Q: What does r²SCAN+rVV10 give for silver hexachloroplatinate(IV) in P-31m, No. 162?
A: The total magnetic moment per atom is 0.00 μB/atom.

Task: estimate the r²SCAN+D4 result for SbSBr in Pmmn.
Answer: total magnetic moment per atom 0.00 μB/atom

Q: What does r2SCAN give for Al6Cd4O12Se in I-43m, No. 217?
A: The total magnetic moment per atom is 0.00 μB/atom.

Q: What does r2SCAN give for ZnMnCa2Sb2F2 in R3m, No. 160?
A: The total magnetic moment per atom is 0.00 μB/atom.

Q: What does r²SCAN+rVV10 give for SnTlF5 in P4/m, No. 83?
A: The total magnetic moment per atom is 0.00 μB/atom.

Task: estimate the PBEsol result for K4Li3Be3BF16 in R3c, No. 161.
Answer: total magnetic moment per atom 0.00 μB/atom

Q: What does r²SCAN+rVV10 give for Ag2GeS3 in Cmc21, No. 36?
A: The total magnetic moment per atom is 0.00 μB/atom.

Q: What does r²SCAN+rVV10 give for cubic perovskite caesium magnesium fluoride?
A: The total magnetic moment per atom is 0.00 μB/atom.

Q: What does r²SCAN+rVV10 give for RaOs2B2 in I4/mmm?
A: The total magnetic moment per atom is 0.00 μB/atom.

Task: estimate the r2SCAN result for V2BC in Cmcm, No. 63.
Answer: total magnetic moment per atom 0.00 μB/atom

Q: What does r2SCAN give for ReMo2Ta5 in P4/mmm, No. 123?
A: The total magnetic moment per atom is 0.00 μB/atom.

Q: What does r2SCAN give for WLa2O6 in P2/c, No. 13?
A: The total magnetic moment per atom is 0.00 μB/atom.

Task: estimate the HSE06 result for ZnCdGe2O6 in P-3, No. 147.
Answer: total magnetic moment per atom 0.00 μB/atom

Q: What does r2SCAN give for MgCu4Sn in F-43m?
A: The total magnetic moment per atom is 0.00 μB/atom.

Task: estimate the r2SCAN result for BaPbF6 in P-1.
Answer: total magnetic moment per atom 0.00 μB/atom

Q: What does r2SCAN give for β-diboron trioxide in Cmc21, No. 36?
A: The total magnetic moment per atom is 0.00 μB/atom.

Q: What does r²SCAN+rVV10 give for KCsTeO3 in P-3m1, No. 164?
A: The total magnetic moment per atom is 0.00 μB/atom.

Q: What does PBEsol give for BaTi2P2O in P4/mmm?
A: The total magnetic moment per atom is 0.00 μB/atom.

Task: estimate the r²SCAN+rVV10 result for BiTlO2 in C2/c, No. 15.
Answer: total magnetic moment per atom 0.00 μB/atom

Q: What does r²SCAN+rVV10 give for TlLiI2 in P63/mmc, No. 194?
A: The total magnetic moment per atom is 0.00 μB/atom.

Task: estimate the r2SCAN result for AlAgSiTe4 in I-4, No. 82.
Answer: total magnetic moment per atom 0.00 μB/atom

Q: What does r2SCAN give for Zr2PdSe2S2 in Pm, No. 6?
A: The total magnetic moment per atom is 0.00 μB/atom.

Task: estimate the r2SCAN result for CaNaP in P4/nmm, No. 129.
Answer: total magnetic moment per atom 0.00 μB/atom

Task: estimate the r2SCAN result for Rb2Br3ClF2 in P4mm, No. 99.
Answer: total magnetic moment per atom 0.00 μB/atom

Task: estimate the r2SCAN result for Cs3AgTe2 in Cmcm.
Answer: total magnetic moment per atom 0.00 μB/atom

Q: What does r2SCAN give for Ba4MoO12P2 in P-3m1, No. 164?
A: The total magnetic moment per atom is 0.00 μB/atom.

Task: estimate the r2SCAN result for SnAuP in Cc, No. 9.
Answer: total magnetic moment per atom 0.00 μB/atom

Q: What does r²SCAN+rVV10 give for cubic rubidium tetrahydridoborate in F-43m, No. 216?
A: The total magnetic moment per atom is 0.00 μB/atom.

Task: estimate the HSE06 result for SnSiO4 in I41/amd.
Answer: total magnetic moment per atom 0.00 μB/atom

Q: What does r²SCAN+rVV10 give for In3Se3Br in P3m1, No. 156?
A: The total magnetic moment per atom is 0.00 μB/atom.

Q: What does r²SCAN+rVV10 give for Rb2LiVO4 in Cmc21?
A: The total magnetic moment per atom is 0.00 μB/atom.

Task: estimate the r2SCAN result for γ-eucryptite (AlLiSiO4).
Answer: total magnetic moment per atom 0.00 μB/atom